Compound & Symmetry & Theory & Calculated widest gap near the Fermi level [eV] & Calculated gap between filled and empty levels [eV] \\
\hline
monoclinic ZnCd₅S₅Te & Cm, #8 & BEEF-vdW & 0.581 & 0.581 \\